Computed values

DFT (r2SCAN) run on HgVO3 [R-3c] finished: magnetic moment per atom = 0.2 μ_B/atom
r²SCAN+rVV10 run on NbMoMn3P5 [Pmn2_1] finished: formation energy per atom = -0.7 eV atom⁻¹
DFT (r2SCAN) run on Mn2IrPd3Zn3 [P-1] finished: site magnetic moment (max.) = 3.82 Bohr magnetons, spontaneous magnetization = 0.00 T, magnitude of the spin polarisation P at the Fermi energy = 0.00 %, FM stabilisation energy against the most favourable competing order = -144 meV per magnetic atom
DFT (r2SCAN) run on NiAlGe2 [P-3m1] finished: atomic volume = 17 A^3/atom
r²SCAN+U run on Zn7Fe2O10 [R3m] finished: density = 5.54 g/cm^3, formation energy ΔE_cp relative to the most competing phases = 32 meV per atom
r²SCAN+rVV10 run on Cu2MnHfS4 [Pc] finished: atomic volume = 18 A^3/atom
r²SCAN+rVV10 run on ZnNi3S4 [Pmn21] finished: formation energy per atom = -0.6 eV atom⁻¹
r²SCAN+rVV10 run on Pd5Te4 [I4/m] finished: magnetic moment per atom = 0.0 μ_B/atom